Computed values

When Y₂AsO [#59] is calculated with r2SCAN, the λ_dip (reflectance) is 720 nm and the reflectance at the local minimum of the reflection spectrum is 23 %.
When Sr3CrV2O9 [P-3m1] is calculated with r2SCAN+U, the λ_dip (reflectance) is 480 nm and the reflectance at the local minimum of the reflection spectrum is 19 %.